DFT results

1. KAsOF4 (P21/c): DFT-r2SCAN elastic stiffness constant C11 18.6 GPa, elastic stiffness constant C12 11.2 GPa, elastic stiffness constant C13 13.2 GPa, elastic stiffness constant C22 31.9 GPa, elastic stiffness constant C23 14.0 GPa, elastic stiffness constant C33 59.4 GPa
2. Fe15Ir (Pm-3m): r2SCAN + SOC spin part of the magnetisation 2.48 T
3. CdMnPoO6 (P-31c, No. 163): DFT-r2SCAN ΔE_hull 82 meV atom⁻¹, cohesive energy per atom 3.88 eV/atom, mass per unit volume 6.97 g cm⁻³, formation energy E_f calculated with spin–orbit coupling (SOC) -1.191 eV/atom
4. Sr2YFeO5 (Cmc21): r2SCAN+U compression modulus 98 GPa